According to r2SCAN+rVV10, a surface Ir atom (bonded to 9 Ir, and to O of the adsorbate; 0.1 Å above the adsorbate-free surface's top heavy atom) beside intact adsorbed AlMe2(OiPr) on bare Ir(111) slab (adsorbed at an areal density of 0.98/nm²) (remark: partly dissociated, with a bond stretched by over 18%) has a shortest Ir–Ir bond of 2.67 Å, a longest Ir-Ir bond distance of 2.80 Å and a surface–adsorbate Ir–O bond length of 2.15 Å.